Computed values

At the DFT (r2SCAN) level, an O atom (bonded to 3 In and 1 Zn; 2.80 Å from the defect) at interstitial H (charge -1; as H on metal; nearest metals In at 1.8 Å, Zn at 2.0 Å, Zn at 2.5 Å, Ga at 3.2 Å and Zn at 3.2 Å) in amorphous InGaZnO4 (cooled at 270 K/ps) (remark: such values missed their lab check; a learned potential made the glass; usually not the lowest form at this charge; includes a lasting rearrangement of the glass) shows a quadrupole coupling C_Q of ¹⁷O of -1.71 MHz and a field-gradient asymmetry η of 0.71.